Simulation summary

HSE06 run on monoclinic HfO₂ (P2₁/c, No. 14), Y_Hf–Hᵢ pair, charge +1, spin 1/2, about C1 symmetry, nucleus: O with 3 Hf at 2.06 to 2.16 Å, 2.64 Å from the atom with the most spin finished: ¹⁷O hyperfine coupling (Axx + Ayy + Azz)/3 = -14.4 MHz, anisotropic part b of the ¹⁷O hyperfine interaction (A∥ = a_iso + 2b) = -14.3 MHz, ¹⁷O quadrupole coupling constant = -1.31 MHz, nuclear quadrupole coupling asymmetry η = 0.81, Voronoi atomic spin population ρ = 0.084 electrons, s-orbital spin population in the atom's PAW sphere = 0.002 electrons
r2SCAN on HSE06 geometries run on alpha-Al2O3 (R-3c), Os on Al's site, charge +1, spin 1, about C1 symmetry, nucleus: O with 3 Al at 1.88 to 2.07 Å and 1 Os at 2.00 Å, 2.0 Å from the atom with the most spin (remark: not fully relaxed; in a test radical the isotropic part was over 25% off the all-electron value) finished: ¹⁷O hyperfine coupling (Axx + Ayy + Azz)/3 = -5.32 MHz, anisotropic part b of the ¹⁷O hyperfine interaction (A∥ = a_iso + 2b) = -4.35 MHz
HSE06 run on hafnon (HfSiO₄), Si_Hf–Y_Hf pair, charge -2, spin 1/2, about C1 symmetry, nucleus: O with 2 Si at 1.65 to 1.74 Å and 1 Y at 2.32 Å, 1.74 Å from the atom with the most spin finished: ¹⁷O hyperfine coupling (Axx + Ayy + Azz)/3 = -29.2 MHz, anisotropic part b of the ¹⁷O hyperfine interaction (A∥ = a_iso + 2b) = -7.59 MHz, ¹⁷O quadrupole coupling constant = -4.40 MHz, nuclear quadrupole coupling asymmetry η = 0.76, Voronoi atomic spin population ρ = 0.043 electrons, s-orbital spin population in the atom's PAW sphere = 0.003 electrons
DD-PBE0 on HSE06 geometries run on HfZrO₄ (Pc, No. 7), Mg_Hf–Ti_Hf pair, polar orthorhombic phase, Hf and Zr in alternate (001) planes, charge -1, spin 1/2, about C1 symmetry, nucleus: O with 2 Hf at 2.02 to 2.21 Å and 1 Zr at 2.16 Å, 2.64 Å from the atom with the most spin (remark: this charge is never the stable one) finished: ¹⁷O hyperfine coupling (Axx + Ayy + Azz)/3 = -10.7 MHz, anisotropic part b of the ¹⁷O hyperfine interaction (A∥ = a_iso + 2b) = -11.1 MHz, ¹⁷O quadrupole coupling constant = 1.76 MHz, Voronoi atomic spin population ρ = 0.063 electrons
PBEsol on HSE06 geometries run on monoclinic ZrO2 (P21/c), Ge on Zr's site next to N on O's site, charge 0, spin 1/2, on the O site with 3 Zr at a mean 2.09 Å, about C1 symmetry, nucleus: O with 1 Ge at 1.86 Å and 2 Zr at 2.07 to 2.18 Å, 2.73 Å from the atom with the most spin (remark: this charge is never the stable one) finished: ¹⁷O hyperfine coupling (Axx + Ayy + Azz)/3 = -4.86 MHz, anisotropic part b of the ¹⁷O hyperfine interaction (A∥ = a_iso + 2b) = -4.26 MHz, ¹⁷O quadrupole coupling constant = -3.66 MHz, Voronoi atomic spin population ρ = 0.024 electrons
r2SCAN on HSE06 geometries run on alpha-quartz SiO₂ (P3₂21, No. 154), Ga_Si–Ge_Si pair, charge 0, spin 1/2, about C1 symmetry, nucleus: O with 1 Si at 1.62 Å and 1 Ge at 1.71 Å, 2.8 Å from the atom with the most spin (remark: HSE06, which gave the structure, may spread the hole too far; in a test radical the isotropic part was over 25% off the all-electron value) finished: ¹⁷O hyperfine coupling (Axx + Ayy + Azz)/3 = -1.10 MHz, anisotropic part b of the ¹⁷O hyperfine interaction (A∥ = a_iso + 2b) = -8.07 MHz
HSE06 run on zircon-type ZrSiO₄, F_O–P_Si pair, charge -1, spin 1/2, about C1 symmetry, nucleus: O with 1 Si at 1.62 Å and 2 Zr at 2.12 to 2.33 Å, 2.33 Å from the atom with the most spin (remark: this charge is never the stable one) finished: ¹⁷O hyperfine coupling (Axx + Ayy + Azz)/3 = -7.61 MHz, anisotropic part b of the ¹⁷O hyperfine interaction (A∥ = a_iso + 2b) = -0.92 MHz, ¹⁷O quadrupole coupling constant = -2.98 MHz, nuclear quadrupole coupling asymmetry η = 0.64, Voronoi atomic spin population ρ = 0.013 electrons, s-orbital spin population in the atom's PAW sphere = 0.001 electrons
HSE06 run on MgO (Fm-3m), Li on Mg's site next to a vacancy of Mg, charge -1, spin 1, about C2v symmetry, nucleus: O with 6 Mg at 2.09 to 2.15 Å, 2.89 Å from the atom with the most spin, mean of 2 alike finished: ¹⁷O hyperfine coupling (Axx + Ayy + Azz)/3 = -2.23 MHz, anisotropic part b of the ¹⁷O hyperfine interaction (A∥ = a_iso + 2b) = -3.39 MHz, ¹⁷O quadrupole coupling constant = -0.84 MHz, nuclear quadrupole coupling asymmetry η = 0.55, Voronoi atomic spin population ρ = 0.037 electrons, s-orbital spin population in the atom's PAW sphere = 0.001 electrons